Computed values

PBEsol on rescaled r²SCAN geometries run on V₂AlC [P6₃/mmc, No. 194], O bound to the Al vacancy, O next to 2 Al and 2 V (remark: not checked against measurements) finished: binding energy of interstitial oxygen to the vacancy excluding ZPE (positive for attraction) = 0.42 eV, Eb(O–vacancy) for interstitial O (positive = bound, incl. r²SCAN ZPE) = 0.43 eV